Simulation summary

With DFT (r2SCAN), we obtain for Sc6P2OS3 (space group C2/m) a states at the Fermi level per eV per atom of its element (Sc 3d) of 0.55, a states at the Fermi level per eV per atom of its element (P 3p) of 0.051, a states at the Fermi level per eV per atom of its element (O 2p) of 0.043 and a states at the Fermi level per eV per atom of its element (S 3p) of 0.058.

Calculations on Mn2 Ni1 Zn1 (space group P4mm, tetragonal) with DFT (r2SCAN) yield a reflectance (450 nm) of 55 %, a reflectance (550 nm) of 54 %, a reflectance (633 nm) of 51 % and a reflectance (650 nm) of 51 %.

With r2SCAN+rVV10, we obtain for P6 Sb4 Se18 (space group P2<sub>1</sub>/c, monoclinic) a mean Bader charge (Sb) of 1.06 e, a mean Bader charge (P) of 0.40 e and a mean Bader charge (Se) of -0.37 e.

Calculations on Er1 Li3 Pm2 Se6 (space group C2/m, monoclinic) with DFT (r2SCAN) yield a formation energy of -1.94 eV/atom.

With r2SCAN+rVV10, we obtain for Bi2 Sb1 Te3 Y6 (space group C2/m, monoclinic) a mean Bader charge (Y) of 1.68 e, a mean Bader charge (Bi) of -1.78 e, a mean Bader charge (Sb) of -1.92 e and a mean Bader charge (Te) of -1.54 e.

Calculations on Ag1 Bi1 Se4 Sn2 (space group P2/m, monoclinic) with r2SCAN+rVV10 yield a states at the Fermi level per eV per atom of its element (Ag 4d) of 0.037, a states at the Fermi level per eV per atom of its element (Bi 6s) of 0.002, a states at the Fermi level per eV per atom of its element (Bi 6p) of 0.10, a states at the Fermi level per eV per atom of its element (Sn 5s) of 0.051, a states at the Fermi level per eV per atom of its element (Sn 5p) of 0.046 and a states at the Fermi level per eV per atom of its element (Se 4p) of 0.072.

With r2SCAN+rVV10, we obtain for Ag1 Se4 Te2 (space group P-1, triclinic) a plasma frequency of 2.94 eV, a rms Fermi velocity of 4.86 ×10⁵ m/s, a resistivity times mean free path of 30.3 ×10⁻¹⁶ Ω m², a lowest plasma frequency of 2.41 eV, a highest plasma frequency of 3.42 eV and a resistivity times mean free path along best axis of 22.3 ×10⁻¹⁶ Ω m².

Calculations on Cs1 Cu1 K1 Sb1 (space group Cmcm, orthorhombic) with r2SCAN+rVV10 yield a field gradient Vzz (Sb) of 1.20 ×10²¹ V/m², a field gradient's asymmetry (Sb) of 0.38, a quadrupole coupling size (Sb) of 15.7 MHz and a highest NQR line (Sb) of 4.59 MHz.

Calculations on Mn3 Pr2 S12 Sb4 (space group P-1, triclinic) with DFT (r2SCAN) yield a net moment without 4f moments of 0.00 μB per formula unit.

Calculations on C<sub>7</sub>H<sub>6</sub>Cl<sub>2</sub>N<sub>2</sub>O (space group P2<sub>1</sub>/c, monoclinic) with r2SCAN+rVV10 yield an electrons per atom (filled shells, C 2p) of 2.6, a band centre from the valence band top (filled shells, C 2p) of -4.65 eV, an electrons per atom (filled shells, H 1s) of 0.6, a band centre from the valence band top (filled shells, H 1s) of -5.99 eV, an electrons per atom (filled shells, O 2p) of 4.7 and a band centre from the valence band top (filled shells, O 2p) of -2.82 eV.

Calculations on Ir4 Ni5 W1 (space group P-1, triclinic) with DFT (r2SCAN) yield a site moments (W) of -0.06 μB.

Calculations on C<sub>12</sub>H<sub>14</sub>CuN<sub>4</sub>O<sub>4</sub> (space group Fdd2, orthorhombic) with hybrid DFT (HSE06) yield a computed least direct gap of 4.29 eV.

With DFT (r2SCAN), we obtain for Dy1 Gd1 O4 Rb2 (space group P-3m1, trigonal) a volume of 17.3 Å³/atom.

With DFT (r2SCAN), we obtain for In1 Nb2 Zn1 (space group P4/mmm, tetragonal) a reflectance (450 nm) of 50 %, a reflectance (550 nm) of 49 %, a reflectance (633 nm) of 50 % and a reflectance (650 nm) of 51 %.

Calculations on Cu3CoCl2F6 (space group C2/m) with r2SCAN+U yield a site moments (Co) of -2.64 μB and a site moments (Cl) of 0.12 μB.

With r2SCAN shifted to the HSE06 gap, we obtain for TlGd(PO4)2 (space group I-4m2) a refractive index at long wavelengths of 1.85, an electronic permittivity of 3.43, a refractive index at 589 nm of 1.89, a birefringence at long wavelengths of 0.063, a birefringence at 589 nm of 0.056 and a Abbe number of 31.